DFT results

According to r2SCAN-L, a neutral Cr vacancy in Mo3Cr in Pm-3n (32-atom cell) has a density of states N(E) averaged over approximately E_F ± 0.4 eV of 0.837 states/eV per atom. At the optPBE-vdW level, Pb substituting for As in Pt5NiAs in Pmmm (1 in 4) shows a density of states N(E) averaged over approximately E_F ± 0.4 eV of 1.134 states/eV per atom, a net spin magnetic moment per cell of 0.000 Bohr magnetons and a maximum local spin moment of 0.513 Bohr magnetons. According to PBEsol, a palladium-for-copper substitution (site 3 of 3) in Sr₂Cu₄Ga₃Sn in P4̄m2 (12.5% Pd substitution) has a density of states N(E) averaged over approximately E_F ± 0.4 eV of 0.463 states/eV per atom. According to r2SCAN, Y₃Sc₃C₂ in C2 has a density of states N(E) averaged over approximately E_F ± 0.4 eV of 0.968 states/eV per atom, a G_VRH of 38.52 GPa, a polycrystalline Young's modulus (Hill) of 95.97 GPa, an alloy formation enthalpy from the Immm parent compounds Y₃C and Sc₃C of 32.99 meV/atom, an isotropic Poisson ratio (VRH) of 0.246 and a longitudinal sound speed in the polycrystalline material of 5.402 km/s. At the rev-vdW-DF2 level, HfZr3Sb2P2 in P3m1 shows a density of states N(E) averaged over approximately E_F ± 0.4 eV of 0.307 states/eV per atom. According to PBEsol, MgHf₅Ir₆ in Immm has a density of states N(E) averaged over approximately E_F ± 0.4 eV of 0.573 states/eV per atom, a G_VRH of 79.86 GPa, a polycrystalline Young's modulus (Hill) of 211.5 GPa, an isotropic Poisson ratio (VRH) of 0.324, a longitudinal sound speed in the polycrystalline material of 4.225 km/s and a polycrystalline shear wave velocity of 2.155 km/s. At the r2SCAN level, Pd₂In in Pnma shows a density of states N(E) averaged over approximately E_F ± 0.4 eV of 0.385 states/eV per atom. According to PBEsol, Fe₁₀B₄GaGe in I422 has a density of states N(E) averaged over approximately E_F ± 0.4 eV of 0.883 states/eV per atom, a spin polarization near E_F of -42.38 %, a maximum local spin moment of 2.061 Bohr magnetons and an alloy formation enthalpy from the I4/mcm parent compounds Fe₅B₂Ga and Fe₅B₂Ge of -0.409 meV/atom. According to LDA, Pd substituting for Ni in Fe5Pt3Ni2 in P4/mmm (25% Pd) has a density of states N(E) averaged over approximately E_F ± 0.4 eV of 0.844 states/eV per atom, a spin polarization near E_F of -41.53 %, a net spin magnetic moment per cell of 31.82 Bohr magnetons and a maximum local spin moment of 2.743 Bohr magnetons. At the HISS level, Zn₃Al₅ in R3̄m shows a density of states N(E) averaged over approximately E_F ± 0.4 eV of 0.266 states/eV per atom. According to r2SCAN, neutral antisite aluminum on the carbon sublattice (site 1 of 2) in Zr₃W₃Al₂C₄ in P3̄m1 (supercell size: 48 atoms) has a density of states N(E) averaged over approximately E_F ± 0.4 eV of 0.350 states/eV per atom. According to rev-vdW-DF2, a copper-for-cobalt substitution in L12-ordered CoPt₃ (1 out of 8) has a density of states N(E) averaged over approximately E_F ± 0.4 eV of 1.260 states/eV per atom, a spin polarization near E_F of -40.29 %, a net spin magnetic moment per cell of 18.53 Bohr magnetons and a maximum local spin moment of 1.897 Bohr magnetons.